r2SCAN+rVV10 predicts that Na2MnZr2Te6 [C2/m] has a sizes of spin moments (with spin-orbit coupling, Mn) of 4.43 μB. r2SCAN+rVV10 predicts that orthorhombic Sr$_{3}$GeP$_{4}$ [Pnma, orthorhombic] has an electron mass (along b) of 0.15 m_e, an electron mass (along a) of 3.3 m_e and an electron mass (along c) of 5.0 m_e.